monoclinic Pb<sub>3</sub>CdSeTe<sub>3</sub> (#8), +1% (001) biaxial strain by GLLB-SC => m<sub>e</sub>* 0.21 m_e
tetragonal Ga<sub>8</sub>P<sub>7</sub>Sb (#121) by PET-OMat-S (machine-learned potential) => C44 57.41 GPa, Poisson's ratio ν<sub>H</sub> in the Hill approximation 0.230, Vickers hardness H<sub>V</sub> from an empirical formula 6.892 GPa, polycrystalline longitudinal elastic wave velocity v<sub>l</sub> 5.527 km s⁻¹, polycrystalline shear wave velocity 3.275 km s⁻¹, Debye temperature (elastic) 386.2 K
orthorhombic MnRuZn<sub>4</sub> (#71) by MACE-MPA-0 (machine-learned potential) (remark: not the ground state) => ΔH<sub>f</sub> -0.07 eV/atom
rhombohedral Pt<sub>3</sub>Ni<sub>5</sub> (#160), without spin polarization by LDA => density of states within about 0.4 eV of the Fermi energy 2.149 states/eV per atom